## Cu3PtZn in C2/c
PET-OMAD-S (machine-learned potential) results
volume per atom: 12 Å3/atom

## SrCaY4S8 in R3m, neutral S vacancy (next to 1 Sr and 3 Y), 28-atom cell, from the pure elements
r2SCAN+rVV10 results
energy of formation: 5.3 eV

## Rh in Fm-3m, Sn substituting for Rh, 1 in 27
BEEF-vdW results
remark: doubtful: it includes the strain energy of another functional's geometry
ΔE_sub: -0.7 eV

## VIrO5 in C2/c, neutral O vacancy (site 2 of 3), 28-atom cell, from the pure elements
GGA-PBEsol results
energy of formation: 3.4 eV

## Ba3CaIr2O9 in P-3m1, N substituting for O (next to 2 Ir), 11.1% N
HSE results
near-Fermi-level density of states (DOS, window half-width ≈ 0.4 eV): 0.084 states/eV per atom
spin polarization near EF: -96.19 %
total magnetic moment per cell: 1 μB
maximum spin magnetic moment on a single atom: 0.221 μB

## Cd2HgSe2Te in Cm, Cl substituting for Se (next to 2 Cd and 2 Hg), 1 in 12
GGA-PBEsol results
ΔE_sub: -0.1 eV

## PtFeO2 (11-20) surface in R-3m, 5.6 Å thick
WC results
near-Fermi-level density of states (DOS, window half-width ≈ 0.2 eV): 1.004 states/eV per atom
spin polarization near EF: -14.45 %
maximum spin magnetic moment on a single atom: 3.445 μB

## TaAl in P6_3/mmc, neutral Ta on the Al site (Ta_Al), 36-atom simulation cell
SCAN+rVV10 results
near-Fermi-level density of states (DOS, window half-width ≈ 0.4 eV): 0.532 states/eV per atom

## RhAsTe in P2_13
PET-OMAD-S (machine-learned potential) results
bulk modulus: 123 GPa

## cobalt metagermanate (001) surface in C2/c, 4.9 Å thick
PBEsol+DMFT results
largest paramagnetic-state d-shell local moment at long times: 2.898 μB
max. d-shell μ_inst: 2.922 μB

## Ta7Nb in I4/mmm, (100) surface, 9.3 Å film
r²SCAN results
average nearest-neighbor distance: 2.767 Å
film thickness measured between the outermost atomic centers: 6.860 Å
minimum atomic pair distance r_min: 2.752 Å

## MnP-type platinum silicide, substitutional Re on the Pt site (Re_Pt), sublattice concentration 1/16
r²SCAN results
remark: doubtful: the k-mesh, or the interpolation on it, may be too coarse
unit-cell edge length a: 5.577 Å
b: 3.583 Å
cell parameter along the c axis: 6.009 Å